Formula	Space group	System	Theory	Remark	Surface energy relative to the bulk and H2 molecules [J/m²]
(111)-oriented diamond cubic Si surface	-	d_slab = 9.4 Å, hydrogen termination	LAK	doubtful: it includes the strain energy of another functional's geometry	0.037
(10-10)-oriented 4H-SiC surface	-	d_slab = 10.7 Å, hydrogen termination	PBEsol+D3	-	0.088
(11-20)-oriented lonsdaleite Ge surface	-	d_slab = 4.1 Å, hydrogen termination	PET-OMAD-S (machine-learned potential)	-	0.316
SiGe	Pmma	(001) surface, 22.4 Å film, hydrogen-capped	vdW-DF2	doubtful: it includes the strain energy of another functional's geometry	0.589